First-principles data

I4/mcm CuAl2(110) on F-43m CdS(110) | r2SCAN+rVV10 | shortest distance across: 2.27 Å | interface dipole: -0.63 eV
cubic Y₂O₃(110) with a bcc Cr(100) overlayer | r2SCAN+rVV10 with HSE06 band edges (remark: this method failed a lab check: a barrier's change between two metals on one substrate) | electron barrier: 1.00 eV | hole barrier: 4.68 eV
film of tetragonal Zr₃GeO₈(101) on hexagonal WN(0001) | r2SCAN+rVV10 (remark: an idealized interface; this method failed its lab check) | inverse interface capacitance with frozen ions: -1.7 m²/F | added equivalent oxide thickness with frozen ions: -0.6 Å
Nb₅Si₃ on a Si(001) substrate, with interfacial S | r2SCAN with HSE06 band edges (remark: this method failed its lab check) | electron barrier: 0.38 eV | hole barrier: 0.74 eV